## TiWMoCo intermetallic (Imm2), uniaxial strain ∥ [010]: +1%
EAM (force field) results
strain energy: 1.100 meV atom⁻¹
uniaxial stress σ (positive in tension): 2.316 GPa

## full-Heusler MnCo2Ge, under biaxial strain of -2% in the (111) plane
SevenNet-0 (machine-learned potential) results
strain energy: 6.557 meV atom⁻¹
mean in-plane normal stress in the tension-positive convention: -4.844 GPa

## CuAg5 intermetallic (Cmmm), under biaxial strain of -3% in the (001) plane
r²SCAN results
strain energy: 9.969 meV atom⁻¹
mean in-plane normal stress in the tension-positive convention: -3.557 GPa

## AgGaP2Se6 (P-31c), -1% biaxial strain in the (0001) plane
r²SCAN+D3(BJ) results
strain energy: 2.019 meV atom⁻¹
mean in-plane normal stress in the tension-positive convention: -1.353 GPa

## gallium tantalum niobium oxide (Ga4TaNb3O16) (C2), uniaxial strain ∥ [001]: -2.4%
PET-OMat-S+D3(BJ) (machine-learned potential) results
strain energy: 5.105 meV atom⁻¹
uniaxial stress σ (positive in tension): -6.221 GPa

## CrAl3 intermetallic (I4/mmm), ε = +2% along [001], all other strain components zero
PBEsol results
remark: not the ground state
strain energy: 3.599 meV atom⁻¹
uniaxial stress σ (positive in tension): 4.148 GPa

## AuGeSb (F-43m), uniaxial strain ∥ [110]: +2%
MACE-MPA-0 (machine-learned potential) results
strain energy: 0.400 meV atom⁻¹
uniaxial stress σ (positive in tension): 0.247 GPa

## Ba3Sr5Mg intermetallic (Imm2), under biaxial strain of -0.75% in the (010) plane
PET-OMat-S (machine-learned potential) results
strain energy: 0.334 meV atom⁻¹
mean in-plane normal stress in the tension-positive convention: -0.137 GPa

## Ag12In3Bi intermetallic (Im-3m), uniaxial strain ∥ [001]: -3.6%
PBEsol results
strain energy: 0.972 meV atom⁻¹
uniaxial stress σ (positive in tension): -0.322 GPa

## corundum-type Mg4Ta2O9, +3% (11-20) biaxial strain, out-of-plane dimension fixed
PBEsol results
strain energy: 19.63 meV atom⁻¹
mean in-plane normal stress in the tension-positive convention: 9.504 GPa

## InBPSb (P3m1), uniaxial strain ∥ [1-100]: -3.6%
MACE-MPA-0 (machine-learned potential) results
strain energy: 7.488 meV atom⁻¹
uniaxial stress σ (positive in tension): -3.008 GPa

## Heusler MnFe2Si, under biaxial strain of +1% in the (001) plane
CHGNet 0.3.0 (machine-learned potential) results
strain energy: 0.504 meV atom⁻¹
mean in-plane normal stress in the tension-positive convention: 0.686 GPa